Computed values

Calculations on the gas-phase ion-pair formation e⁻ + TiCl3(NHtBu) → TiCl3⁻ + NHtBu⁺ (rearranged) + e⁻ with B2GP-PLYP-D3(BJ)//ωB97X-D3(BJ) (remark: not checked against measurements) yield a reaction threshold energy from thermochemistry at 0 K of 6.53 eV.
With PBE0-D3(BJ)//ωB97X-D3(BJ), we obtain for the gas-phase ion-pair formation e⁻ + Mg(SH) → Mg⁺ + SH⁻ + e⁻ (remark: not checked against measurements) a reaction threshold energy from thermochemistry at 0 K of 7.47 eV.
With transition-state theory with Eckart tunneling on r2SCAN-D4//ωB97X-D3(BJ), we obtain for the gas-phase ligand-exchange reaction AlCl3 + SiH2I2 → AlCl2I + SiH2ClI (remark: not checked against measurements) a decadic logarithm of the reaction rate constant in cm³ per molecule per second at 100 °C in the high-pressure limit of -19.9, a decadic logarithm of the reaction rate constant in cm³ per molecule per second at 200 °C in the high-pressure limit of -18.9, a decadic logarithm of the reaction rate constant in cm³ per molecule per second at 300 °C in the high-pressure limit of -18.1 and a decadic logarithm of the reaction rate constant in cm³ per molecule per second at 400 °C in the high-pressure limit of -17.6.
Calculations on an isolated neutral K–Cr atom pair (lowest-energy electronic solution found, head-on encounter, energy as E_CM) with scalar-relativistic r2SCAN (remark: not checked against measurements) yield a minimum internuclear distance at a collision energy of 1000 eV of 0.4835 Å and a minimum internuclear distance at a collision energy of 3000 eV of 0.323 Å.
Calculations on an antiparallel HfSe2 homobilayer switching from AbC AcB to AbC BaC stacking by interlayer sliding (under -4% biaxial strain, stacking listed bottom to top, anions in uppercase) with DFT-LDA (remark: not checked against measurements; rough, as the gap is nearly or fully closed) yield a γ_DW (shear, Frenkel-Kontorova) of 0.573 eV/nm, a FK-model line energy of a tensile stacking boundary of 0.880 eV/nm and a width of a tensile domain wall in the Frenkel–Kontorova model of 6.07 nm.
With rev-vdW-DF2//r2SCAN+rVV10, we obtain for SiHCl3 on amorphous Si3N4 (4.3 NH2 and 4.3 NH per nm²) (undissociated, 0.86 molecules/nm²) (remark: not checked against measurements; one small patch, and a learned potential made the glass; the surface is metastable, as it has a lower form) a ΔE_ads (negative means binding) of -0.72 eV.
Calculations on the reaction Al(C2H5)3(g) + 1/3 [CuI]3(g) → Cu(s) + Al(C2H5)2I(g) + 1/2 C2H4(g) + 1/2 C2H6(g) with optB88-vdW//rev-vdW-DF2 (remark: this method missed its lab check, putting depositions too far uphill) yield an electronic contribution to the reaction energy of -0.90 eV, a reaction free energy at 200 °C with each gas at 1 bar of -1.28 eV, a reaction free energy at 300 °C with each gas at 1 bar of -1.35 eV and a reaction free energy at 400 °C with each gas at 1 bar of -1.43 eV.
Calculations on HfO2 (monoclinic, P21/c) (epitaxial constraint: polar phase (111), biaxial strain 0%, orientation chosen by lowest energy for this phase) with DFT (PBEsol) (remark: not checked against measurements; the monoclinic phase is strongly distorted) yield a ΔE relative to the polar Pca2_1 film of 35.7 meV per formula unit.
Calculations on the reaction SiBrCl3* → SiCl3* + Br* on Si-terminated C54-TiSi2(111) with rev-vdW-DF2 yield a length of the breaking Si-Br bond in the transition state of 2.44 Å, an absolute value of the transition-state imaginary frequency, frozen slab of 78 cm^-1, a Bader charge on the adsorbate in the transition state (net) of -0.33 e and a ZPE correction to the forward barrier of -0.03 eV.
Calculations on an O vacancy holding one H in amorphous In-Zn oxide (In:Zn = 5:1) with HISS (remark: a learned potential made the glass; not checked against measurements) yield a standard deviation among sites of the energy per H to fill the vacancy from gaseous H2, empty vacancy at q = +2, filled vacancy at q = +1, Fermi level at the conduction band edge of 0.50 eV and a standard deviation among sites of the energy per H to fill the vacancy from gaseous H2, empty vacancy at q = 0, filled vacancy at q = +1, Fermi level at the conduction band edge of 0.67 eV.
Calculations on the reaction Si-H + H2 → Si-H + H2 of one molecule with one Si-H bond in hydrogenated a-Si containing 10 atomic percent hydrogen (represented by H12Si108) (at one 1.49 Å bond picked as typical, with the attacked Si bonded to 1 H and 3 Si, and the leaving H to 1 Si, at the transition state) with r2SCAN+rVV10 (remark: a learned potential made the glass; other bonds change too) yield an imaginary frequency (rest of the glass fixed) of 1573 cm^-1, an internuclear distance r between the attacked silicon and the leaving hydrogen of 1.72 Å, an interatomic distance from the attacked Si center to the attacking H of the reacting molecule of 1.79 Å, a H–H separation between the attacking and transferring atoms of the molecule of 1.12 Å and a r(H···H) between the transferring and leaving atoms of 1.01 Å.
Calculations on the gas-phase reaction YCp2(nPr) → YCp2 + nPr with PBE0-D3(BJ) yield a r(Y-C), leaving ligand, reactant geometry of 2.359 Å, a total Wiberg-Mayer bond order to the dissociating ligand of 0.69, a relaxed force constant of the dissociating bond of 142 N/m, a q_Bader(leaving ligand) in the reactant of -0.62 e and an electronic dissociation energy with fragments kept at their geometries in the reactant of 317 kJ/mol.